According to binary-encounter-Bethe (BEB) theory on Hartree-Fock orbitals with an ωB97M-V threshold, gaseous MoCpCl(CO)2 (name: dicarbonylchloro(cyclopentadienyl)molybdenum) (remark: not checked against measurements; Hartree-Fock's electronic state may differ from DFT's; a ground state's spin is unsure) has a maximum total electron-impact ionization cross section of 23.1 Å² and an electron ionization (EI) cross-section peak energy of 78 eV.

At the binary-encounter-Bethe (BEB) theory on Hartree-Fock orbitals with an ωB97M-V threshold level, gaseous InMeI (name: iodo(methyl)indium) (remark: not checked against measurements) shows a maximum total electron-impact ionization cross section of 12.7 Å² and an electron ionization (EI) cross-section peak energy of 60 eV.

At the binary-encounter-Bethe (BEB) theory on Hartree-Fock orbitals with an ωB97M-V threshold level, gaseous AlBr2 (name: aluminium dibromide) (remark: not checked against measurements) shows a maximum total electron-impact ionization cross section of 11.0 Å² and an electron ionization (EI) cross-section peak energy of 58 eV.

At the binary-encounter-Bethe (BEB) theory on Hartree-Fock orbitals with an ωB97M-V threshold level, gaseous SnHF (name: fluorohydridotin) shows a maximum total electron-impact ionization cross section of 5.18 Å².